DFT results

formula & space group & system & functional & remark & E$_{f}$ [eV] \\
\hline
cubic BaZrO3 & Pm-3m & neutral H interstitial, 35-atom cell, from the pure elements & GGA-PBEsol & - & 2.0 \\
monoclinic ordered Si$_{0.5}$Ge$_{2.5}$N$_{4}$ & Pm & neutral N vacancy (site 2 of 8), 28-atom supercell, elemental reference states & GGA-PBE & doubtful: it includes the strain energy of another functional's geometry & 2.2 \\
hexagonal ordered W$_{0.25}$Mo$_{0.75}$N & P-6m2 & neutral Mo vacancy (site 2 of 2), 32-atom supercell, elemental reference states & GGA-PBEsol & - & 0.1 \\
MnSbS3 & R-3 & neutral S vacancy, 30-atom cell, from the pure elements & r²SCAN+rVV10 & doubtful: it includes the strain energy of another functional's geometry & 0.6 \\
orthorhombic C1 Ge1 Mg1 S1 & Pmm2 & neutral S vacancy, 32-atom supercell, elemental reference states & GGA-PBE & doubtful: it includes the strain energy of another functional's geometry & 2.3 \\
In2Ga2Se3Te & R3m & neutral Ga interstitial, 32-atom cell, from the pure elements & r²SCAN+rVV10 & - & 1.5 \\
orthorhombic O6 Pb2 Sn1 Ti1 & Amm2 & neutral O vacancy (site 4 of 5), 30-atom supercell, elemental reference states & WC & doubtful: it includes the strain energy of another functional's geometry & 3.0 \\
rhombohedral Cd1 Pb3 Se2 Te2 & R-3m & neutral antisite Te on the Se sublattice, 32-atom supercell, elemental reference states & GGA-PBEsol & - & 0.4 \\
monoclinic Si5 Sn1 & P2$_{1}$/m & neutral Sn vacancy, 24-atom supercell, Sn-rich conditions & LDA & doubtful: it includes the strain energy of another functional's geometry & 3.6 \\
Ta2W3Ge5Si5 & Cm & neutral Si vacancy (next to 1 Ge, 4 Si, 4 Ta and 1 W), 45-atom cell, from the pure elements & GGA-PBEsol & - & 3.2 \\
hexagonal O2 S1 Sc2 & P6$_{3}$/mmc & neutral O vacancy, 30-atom supercell, elemental reference states & MACE-MPA-0 (machine-learned potential) & - & 5.8 \\
tetragonal Bi2 O2 Se1 & I4/mmm & neutral H interstitial, 25-atom supercell, elemental reference states & r²SCAN+D4 & doubtful: it includes the strain energy of another functional's geometry & 1.4 \\